crystal, space group, theory, elastic stiffness coefficient c33 [GPa], elastic stiffness coefficient c44 [GPa], elastic stiffness coefficient c66 [GPa]
γ'-MoC, P63/mmc, MS2, 487, 166, 172
Ca-Zn compound CaZn2, Imma, revPBE+D3, 76.8, 24.0, 19.9